First-principles data

CsCdAs (Cmcm); r2SCAN+rVV10; density ρ: 4.64 g cm⁻³; formation energy ΔE<sub>cp</sub> relative to the most competing phases: 159 meV atom⁻¹; E<sub>coh</sub> per atom: 2.13 eV per atom
Ac<sub>2</sub>Ni<sub>2</sub>O<sub>5</sub> (P4/mmm); r2SCAN+U; density ρ: 8.92 g cm⁻³
In<sub>2</sub>SnBr<sub>6</sub> (R3); r2SCAN+rVV10; density ρ: 4.71 g cm⁻³; formation energy ΔE<sub>cp</sub> relative to the most competing phases: 29 meV atom⁻¹; E<sub>coh</sub> per atom: 2.83 eV per atom
CsFeRu2O8 (C2/m); r2SCAN+U; density ρ: 4.14 g cm⁻³; formation energy ΔE<sub>cp</sub> relative to the most competing phases: 89 meV atom⁻¹
EuPtGe3 (I4mm); DFT-r2SCAN; density ρ: 9.33 g cm⁻³; formation energy ΔE<sub>cp</sub> relative to the most competing phases: -13 meV atom⁻¹; E<sub>coh</sub> per atom: 4.59 eV per atom; DOS(E<sub>F</sub>): 0.39 per eV per atom
AgCuCl<sub>4</sub> (P2<sub>1</sub>/c); rev-vdW-DF2; density ρ: 4.02 g cm⁻³; formation energy ΔE<sub>cp</sub> relative to the most competing phases: 36 meV atom⁻¹
KNaV2N4 (I-4); r2SCAN+rVV10; density ρ: 3.13 g cm⁻³; formation energy ΔE<sub>cp</sub> relative to the most competing phases: 40 meV atom⁻¹; E<sub>coh</sub> per atom: 4.81 eV per atom
Hf<sub>5</sub>ZnSb<sub>3</sub> (P6<sub>3</sub>/mcm); DFT-r2SCAN; density ρ: 12.05 g cm⁻³; E<sub>coh</sub> per atom: 5.11 eV per atom; DOS(E<sub>F</sub>): 0.41 per eV per atom
NaTl<sub>2</sub>AlF<sub>6</sub> (Fm-3m); r2SCAN+rVV10; density ρ: 6.78 g cm⁻³; formation energy ΔE<sub>cp</sub> relative to the most competing phases: -36 meV atom⁻¹; E<sub>coh</sub> per atom: 4.51 eV per atom
Rb<sub>2</sub>Mo<sub>3</sub>As<sub>3</sub> (P-6m2); r2SCAN+rVV10; density ρ: 5.47 g cm⁻³; formation energy ΔE<sub>cp</sub> relative to the most competing phases: -13 meV atom⁻¹; E<sub>coh</sub> per atom: 4.02 eV per atom; DOS(E<sub>F</sub>): 0.34 per eV per atom
monoclinic LiBaInP₂ (P2₁/c); DFT-PBE; density ρ: 4.21 g cm⁻³; formation energy ΔE<sub>cp</sub> relative to the most competing phases: -49 meV atom⁻¹; E<sub>coh</sub> per atom: 3.33 eV per atom
Li<sub>2</sub>MnAlN<sub>4</sub> (Pc); DFT-r2SCAN; density ρ: 2.93 g cm⁻³; formation energy ΔE<sub>cp</sub> relative to the most competing phases: 261 meV atom⁻¹; E<sub>coh</sub> per atom: 4.19 eV per atom
Ca<sub>2</sub>HIO<sub>6</sub> (P1); DFT-r2SCAN; density ρ: 3.65 g cm⁻³; formation energy ΔE<sub>cp</sub> relative to the most competing phases: 55 meV atom⁻¹; E<sub>coh</sub> per atom: 4.21 eV per atom
CsAgC<sub>4</sub>Cl<sub>2</sub> (Pm); r2SCAN+rVV10; density ρ: 3.97 g cm⁻³; formation energy ΔE<sub>cp</sub> relative to the most competing phases: 47 meV atom⁻¹; E<sub>coh</sub> per atom: 5.39 eV per atom
KHgSb (P6<sub>3</sub>/mmc); DFT-r2SCAN; density ρ: 5.78 g cm⁻³; formation energy ΔE<sub>cp</sub> relative to the most competing phases: -74 meV atom⁻¹; E<sub>coh</sub> per atom: 1.75 eV per atom; DOS(E<sub>F</sub>): 0.03 per eV per atom
V<sub>2</sub>O<sub>3</sub>F (Imma); r2SCAN+U; density ρ: 4.45 g cm⁻³; formation energy ΔE<sub>cp</sub> relative to the most competing phases: -2 meV atom⁻¹; vs experimental value: V2O3F (rutile, P42/mnm): density = 4.57 g/cm³ (X-ray density, X-ray cell)